Computed values

Crystal  Symmetry  Theory  Result  experiment
GaN (gallium nitride)  Cmc2₁  DFT-PBEsol  Hill-averaged shear modulus GH 108.0 GPa; Hill-averaged Young's modulus 271.9 GPa; C11 345.3 GPa; C12 127.5 GPa; C13 91.40 GPa; C33 384.4 GPa  GaN (P63mc): shear modulus 118 GPa, Young's modulus 290 GPa
SrPbF₆ (strontium hexafluoroplumbate)  R-3  SevenNet-l3i5 (machine-learned potential)  Hill-averaged shear modulus GH 7.59 GPa; Hill-averaged Young's modulus 20.84 GPa; C11 39.68 GPa; C12 27.08 GPa; C13 8.42 GPa; C33 83.02 GPa  -
Ag₂CdTiTe₄  I-42m  PET-OMat-S (machine-learned potential)  Hill-averaged shear modulus GH 8.68 GPa; Hill-averaged Young's modulus 24.21 GPa; C11 45.97 GPa; C12 34.29 GPa; C13 34.90 GPa; C33 47.08 GPa  -
CdGaAsSe  R3m  MACE-MPA-0 (machine-learned potential)  Hill-averaged shear modulus GH 19.79 GPa; Hill-averaged Young's modulus 52.30 GPa; C11 77.63 GPa; C12 33.10 GPa; C13 30.35 GPa; C33 98.46 GPa  -
TaWV₂C₄  P3m1  PET-OMat-S (machine-learned potential)  Hill-averaged shear modulus GH 165.2 GPa; Hill-averaged Young's modulus 422.1 GPa; C11 544.1 GPa; C12 177.4 GPa; C13 171.6 GPa; C33 738.2 GPa  -
MoWSi₂C₄  P3m1  PET-OMAD-S (machine-learned potential)  Hill-averaged shear modulus GH 86.44 GPa; Hill-averaged Young's modulus 230.1 GPa; C11 341.9 GPa; C12 150.9 GPa; C13 151.5 GPa; C33 469.8 GPa  -
ScPdSi  P6₃/mmc  PET-MAD-S 1.6 (machine-learned potential)  Hill-averaged shear modulus GH 65.73 GPa; Hill-averaged Young's modulus 166.9 GPa; C11 266.2 GPa; C12 114.3 GPa; C13 72.10 GPa; C33 128.9 GPa  -
Hf₂PtAl₃  Cmmm  PET-OMat-S (machine-learned potential)  Hill-averaged shear modulus GH 69.68 GPa; Hill-averaged Young's modulus 177.3 GPa; Hill-averaged Poisson ratio 0.273; longitudinal sound velocity vl (polycrystalline) 4.702 km s⁻¹; vt (polycrystal) 2.629 km s⁻¹; θD from elastic constants 336.4 K  -
InAl4P4Sb  R3m  DFT (LDA)  Hill-averaged shear modulus GH 40.78 GPa; Hill-averaged Young's modulus 103.8 GPa; C11 138.1 GPa; C12 48.24 GPa; C13 40.33 GPa  -
KLuO₂  P6₃/mmc  DFT-PBEsol  Hill-averaged shear modulus GH 56.48 GPa; Hill-averaged Young's modulus 140.9 GPa; C11 211.8 GPa; C12 57.29 GPa; C13 35.39 GPa  -
LaZn3Al  I4mm  MACE-MPA-0 (machine-learned potential)  Hill-averaged shear modulus GH 34.30 GPa; Hill-averaged Young's modulus 87.91 GPa; C11 117.7 GPa; C12 25.82 GPa; C13 56.44 GPa; C33 91.13 GPa  -
Na₂Mg₂AsBi  P4mm  DFT-PBEsol  Hill-averaged shear modulus GH 17.33 GPa; Hill-averaged Young's modulus 43.56 GPa; C11 67.56 GPa; C12 6.72 GPa; C13 16.36 GPa  -
ZnSiN₂ (zinc silicon nitride)  I-42d  PET-OMat-S (machine-learned potential)  Hill-averaged shear modulus GH 114.7 GPa; Hill-averaged Young's modulus 286.3 GPa; C11 291.6 GPa; C12 129.6 GPa; C13 148.1 GPa; C33 268.9 GPa  -
WTi₂SiC₄  P3m1  PET-OMat-S (machine-learned potential)  Hill-averaged shear modulus GH 60.64 GPa; Hill-averaged Young's modulus 163.6 GPa; C11 269.7 GPa; C12 116.6 GPa; C13 143.4 GPa; C33 282.3 GPa  -
Ba₄H₄At₃I  I4mm  PET-MAD-S 1.6 (machine-learned potential)  Hill-averaged shear modulus GH 12.11 GPa; Hill-averaged Young's modulus 30.01 GPa; C11 45.93 GPa; C12 10.12 GPa; C13 14.20 GPa; C33 18.48 GPa  -
CuAg  P-6m2  PET-OMAD-S (machine-learned potential)  Hill-averaged shear modulus GH 42.24 GPa; Hill-averaged Young's modulus 114.5 GPa; C11 189.0 GPa; C12 116.8 GPa; C13 89.13 GPa; C33 215.2 GPa  -
Ba₆SSe₃Te₂  C2/m  PET-OMAD-S+D3(BJ) (machine-learned potential)  Hill-averaged shear modulus GH 21.45 GPa; Hill-averaged Young's modulus 54.62 GPa; Hill-averaged Poisson ratio 0.273; longitudinal sound velocity vl (polycrystalline) 3.610 km s⁻¹; vt (polycrystal) 2.017 km s⁻¹; θD from elastic constants 203.6 K  -
SrGaAlS4  P4/nbm  PET-OMAD-S (machine-learned potential)  Hill-averaged shear modulus GH 22.44 GPa; Hill-averaged Young's modulus 56.22 GPa; C11 61.88 GPa; C12 20.69 GPa; C13 18.94 GPa; C33 109.7 GPa  -
SrMnF₆  R-3m  PET-OMat-S (machine-learned potential)  Hill-averaged shear modulus GH 15.18 GPa; Hill-averaged Young's modulus 41.65 GPa; C11 66.84 GPa; C12 49.49 GPa; C13 35.34 GPa; C33 119.7 GPa  -
HfCu2Si2  I4/mmm  SevenNet-0 (machine-learned potential)  Hill-averaged shear modulus GH 34.79 GPa; Hill-averaged Young's modulus 96.30 GPa; C11 161.1 GPa; C12 134.8 GPa; C13 106.9 GPa; C33 228.4 GPa  -
Zn₂GeSiSbAs₃  P1  MACE-MPA-0 (machine-learned potential)  Hill-averaged shear modulus GH 27.19 GPa; Hill-averaged Young's modulus 71.27 GPa; maximum zone-centre vibrational frequency of the computational cell 342.1 1/cm; enthalpy of mixing ΔH_mix from the I-4 end members Zn₂GeSiAs₄ and Zn₂GeSiSb₄ 12.21 meV/atom; Hill-averaged Poisson ratio 0.311; longitudinal sound velocity vl (polycrystalline) 4.471 km s⁻¹  -
Cu₂MnSnTeSe₃  Cm  SevenNet-0 (machine-learned potential)  Hill-averaged shear modulus GH 11.61 GPa; Hill-averaged Young's modulus 32.25 GPa; Hill-averaged Poisson ratio 0.389; longitudinal sound velocity vl (polycrystalline) 3.442 km s⁻¹; vt (polycrystal) 1.467 km s⁻¹; θD from elastic constants 167.5 K  -
SrPd2As2  I4/mmm  PET-OMAD-S (machine-learned potential)  Hill-averaged shear modulus GH 32.59 GPa; Hill-averaged Young's modulus 86.68 GPa; C11 141.9 GPa; C12 38.37 GPa; C13 70.10 GPa; C33 125.7 GPa  -
Cd2ZnSeTe2  Cm  PET-MAD-S 1.6 (machine-learned potential)  Hill-averaged shear modulus GH 17.05 GPa; Hill-averaged Young's modulus 45.24 GPa; Hill-averaged Poisson ratio 0.327; longitudinal sound velocity vl (polycrystalline) 3.431 km s⁻¹; vt (polycrystal) 1.740 km s⁻¹; θD from elastic constants 185.5 K  -